Simulation summary

RPBE//r2SCAN+rVV10 predicts that the reaction C6H6N* + H2 → aniline + H* at a full inhibitor layer of aniline (bound by aniline + OH* → C6H6N* + H2O; 3.8 per nm²) on amorphous-like RuO<sub>2</sub> layer on Ru(0001) with 3.8 surface OH per nm² (modelling Ru's native oxide) (1.57 nm² cell) (remark: r2SCAN+rVV10 missed its lab check on layers' densities and losses; its electronic state is in doubt; one patch of a glass that a learned potential made) has an activation energy from the adsorbed state of 0.73 eV, a TS energy relative to separated reactants of 0.88 eV, an energy of the adsorbed products relative to the separated reactants of -0.70 eV, a net reaction energy with reactants and products at infinite separation of -0.47 eV and an energy required to desorb the gaseous product of 0.22 eV. optB88-vdW//r2SCAN+rVV10 gives the reaction C2H2N3* + H2 → triazole + H* at a full inhibitor layer of 1,2,4-triazole (bound by triazole → C2H2N3* + ½ H2; 5.6 per nm²) on clean TiN(100) (1.78 nm² cell) (remark: r2SCAN+rVV10 missed its lab check on layers' densities and losses; a higher saddle may lie on the way; the top comes before the co-reactant splits) an activation energy from the adsorbed state of 1.19 eV and a TS energy relative to separated reactants of 1.11 eV.